Calculated properties

Crystal  Space group  Case  Theory  Remark  Result  lab value
CoNiAl2  P4/mmm  at 16 GPa  MACE-MPA-0 (machine-learned potential)  -  lowest optical phonon at the zone centre (negative if imaginary) 197.7 cm⁻¹  -
γ-Ge3N4  -  (001)-plane biaxial strain: +1.5%  PBE+D3(BJ)  -  computed band gap 1.7 eV  -
Pd5InAs  P4/mmm  (001)-plane biaxial strain: +1.5%  DFT-LDA  -  density of states within about 0.2 eV of the Fermi level 0.168 states/eV per atom  -
C15 ThRu2  -  (001)-plane biaxial strain: +1%  DFT (PBEsol)  doubtful: the average over energy may be far from the value at the Fermi level itself, and can even change the other way  density of states within about 0.2 eV of the Fermi level 1.194 states/eV per atom  -
CsNaPb2Br6  P4/mmm  -  PBE+D3  doubtful: it includes the strain energy of another functional's geometry  formation energy -1.4 eV per atom  -
SnSiO4  Cmmm  (001)-plane biaxial strain: +1.6%  DFT-LDA  -  energy relative to the unstrained cell 6.469 meV/atom; mean in-plane stress, positive in tension 6.380 GPa  -
ScCu2GaO4  P-3m1  -  DFT (PBE)  doubtful  hole mass (harmonic mean over directions) 1.358 m_e  -
RbK5Cl6  C2/m  -  DFT (PBE)  doubtful: it includes the strain energy of another functional's geometry  formation energy -2.0 eV per atom  -
Ni2InSn  Fm-3m  -  DFT (PBEsol)  -  lowest optical phonon at the zone centre (negative if imaginary) 108.7 cm⁻¹  -
CaMg2Bi2  P-3m1  -  WC  -  lowest optical phonon at the zone centre (negative if imaginary) 60.26 cm⁻¹  -
wurtzite MgTe  -  (0001)-plane biaxial strain: -1.5%  DFT (PBE)  -  computed band gap 2.4 eV  unstrained MgTe (β, wurtzite, P63mc): band gap 3.49 eV (direct)
baddeleyite TiO2  -  -  WC  -  computed band gap 2.2 eV  TiO2 (phase not stated): band gap 3.2 eV